Simulation summary

formula, system, method, result
the reactant complex of the gas-phase ligand exchange ScHBr2 + BH3 → ScH2Br + BH2Br, singlet, ωB97X-D3(BJ), B-Br internuclear distance for the bond formed in going from reactants to products 4.04 Å; Mayer bond order (MBO) of the B–Br bond created during the reaction 0.00
transition state of the gas-phase ligand exchange BBr3 + Al(N(CH3)2)3 → BBr2N(CH3)2 + Al(N(CH3)2)2Br, "singlet path, step 2 of 2", ωB97X-D3(BJ), boron–bromine distance for the bond that the reaction cleaves 2.51 Å; MBO(B–Br) for the bond broken during the reaction 0.40; aluminum–nitrogen distance for the bond that the reaction cleaves 2.05 Å; MBO(Al–N) for the bond broken during the reaction 0.52; B-N internuclear distance for the bond formed in going from reactants to products 1.51 Å; Mayer bond order (MBO) of the B–N bond created during the reaction 1.04
reactant adduct in the vapor-phase ligand-exchange step ScBr₃ + BCl₃ → ScBr₂Cl + BBrCl₂, singlet, ωB97X-D3(BJ), B-Br internuclear distance for the bond formed in going from reactants to products 3.25 Å; Mayer bond order (MBO) of the B–Br bond created during the reaction 0.06
the reactant complex of the gas-phase ligand exchange TaH2Br3 + BH3 → TaH3Br2 + BH2Br, singlet, ωB97X-D3(BJ), B-Br internuclear distance for the bond formed in going from reactants to products 3.64 Å; Mayer bond order (MBO) of the B–Br bond created during the reaction 0.00